Calculated properties

[DFT-HSE06] w-Al₀.₇₅Sc₀.₂₅N with 2.08% of the anion sites occupied by C and 2.08% by O, zero pressure, one Al₃₆Sc₁₂CN₄₆O SQS (remark: this method missed its lab check): calculated band gap (counting any defect levels) = 3.90 eV